| Formula | Symmetry | Functional | net magnetic moment μ [μB per atom] |
|---|---|---|---|
| BaCo<sub>2</sub>Sb<sub>2</sub> | Fmmm | GGA-PBEsol | 0.36 |